DFT results

When ZrTiSiGe (Pmm2) is calculated with DFT-PBE, the density of states within about 0.2 eV of the Fermi level is 0.516 states/eV per atom. When HfZrW2P4 (Pmm2) is calculated with SCAN (remark: doubtful), the density of states within about 0.2 eV of the Fermi level is 0.128 states/eV per atom. We ran DFT-PBEsol on hcp Cu (P63/mmc) and found that its density of states within about 0.2 eV of the Fermi level is 0.338 states/eV per atom. We ran LAK on La2Au4AgIn (R-3m) and found that its density of states within about 0.2 eV of the Fermi level is 0.487 states/eV per atom. We ran DFT (LDA) on SrHfRu2Si2 (P4mm) and found that its density of states within about 0.2 eV of the Fermi level is 0.696 states/eV per atom. We ran DFT (LDA) on TiWN2 (R-3m) and found that its density of states within about 0.2 eV of the Fermi level is 0.523 states/eV per atom and its mean Fermi velocity is 6.055 10⁵ m/s. When Fe5Pt3Ni2 (P4/mmm) (at 5 GPa) is calculated with DFT-PBE, the density of states within about 0.2 eV of the Fermi level is 0.666 states/eV per atom, the spin polarisation near the Fermi level is -41.57 % and the largest spin moment on one atom is 2.724 μB. When α-SnO (P4/nmm) (-0.8% biaxial strain in the (001) plane) is calculated with PBE+D2, the density of states within about 0.2 eV of the Fermi level is 0.048 states/eV per atom. When Ge2InSbTe5 (Cm) (on the lattice of Ge2BiSbTe5) is calculated with DFT-PBEsol (remark: doubtful), the density of states within about 0.2 eV of the Fermi level is 0.161 states/eV per atom. We ran DFT-PBEsol on PtNi3Ge2Si2 (Pm) (+4.5% biaxial strain in the (001) plane, other dimensions held) and found that its density of states within about 0.2 eV of the Fermi level is 0.320 states/eV per atom, its energy relative to the unstrained cell is 57.49 meV/atom and its mean in-plane stress, positive in tension is 13.84 GPa. When Cd4Se3S (Pm-3m) (-1% biaxial strain in the (001) plane) is calculated with WC (remark: doubtful), the density of states within about 0.2 eV of the Fermi level is 0.153 states/eV per atom. We ran DFT-PBE on Ag2CoSn (P4/nmm) and found that its density of states within about 0.2 eV of the Fermi level is 0.456 states/eV per atom. We ran DFT-PBE on HgZnBiBr (P3m1) and found that its density of states within about 0.2 eV of the Fermi level is 0.194 states/eV per atom and its mean Fermi velocity is 3.408 10⁵ m/s. When SrZrNi4P4 (C2/m) (-1.5% biaxial strain in the (100) plane, other dimensions held) is calculated with DFT-PBEsol, the density of states within about 0.2 eV of the Fermi level is 0.314 states/eV per atom, the energy relative to the unstrained cell is 6.952 meV/atom and the mean in-plane stress, positive in tension is -5.683 GPa. When Ga4N3As (Amm2) (at 1.5 GPa) is calculated with DFT (LDA), the density of states within about 0.2 eV of the Fermi level is 0.082 states/eV per atom. When HfWTi2Si4 (Pm) (+3% biaxial strain in the (010) plane, other dimensions held) is calculated with DFT-PBE, the density of states within about 0.2 eV of the Fermi level is 0.568 states/eV per atom, the energy relative to the unstrained cell is 29.29 meV/atom and the mean in-plane stress, positive in tension is 9.694 GPa. We ran DFT-PBE on AgAl (Cmmm) (at 2.5 GPa) and found that its density of states within about 0.2 eV of the Fermi level is 0.274 states/eV per atom and its mean Fermi velocity is 10.64 10⁵ m/s. When MoCoNiSi6 (P3m1) is calculated with DFT-PBEsol, the density of states within about 0.2 eV of the Fermi level is 0.314 states/eV per atom. We ran DFT-r2SCAN on ZrAg5Sn2 (Pmm2) (-2% biaxial strain in the (100) plane) and found that its density of states within about 0.2 eV of the Fermi level is 0.451 states/eV per atom, its energy relative to the unstrained cell is 7.519 meV/atom and its mean in-plane stress, positive in tension is -3.085 GPa. When CuGaS2 (P4/mmm) (-2.4% uniaxial strain along [001], other dimensions held) is calculated with DFT (LDA), the density of states within about 0.2 eV of the Fermi level is 0.339 states/eV per atom, the mean Fermi velocity is 7.418 10⁵ m/s, the energy relative to the unstrained cell is 6.943 meV/atom and the uniaxial stress, positive in tension is -6.477 GPa. We ran r²SCAN+rVV10 on TaPtSe4 (P2/m) (at 1 GPa) and found that its density of states within about 0.2 eV of the Fermi level is 0.528 states/eV per atom. When cubic EuTiO3 (on the lattice of LaTiO3) is calculated with DFT-PBEsol (remark: doubtful), the density of states within about 0.2 eV of the Fermi level is 0.770 states/eV per atom and the spin polarisation near the Fermi level is 74.01 %. When rock-salt TiC (Fm-3m) (+1.5% biaxial strain in the (001) plane, other dimensions held) is calculated with PW91, the density of states within about 0.2 eV of the Fermi level is 0.150 states/eV per atom and the mean Fermi velocity is 5.659 10⁵ m/s. We ran DFT-PBEsol on CaZrAsBr (Pmmm) and found that its density of states within about 0.2 eV of the Fermi level is 0.708 states/eV per atom and its mean Fermi velocity is 5.066 10⁵ m/s.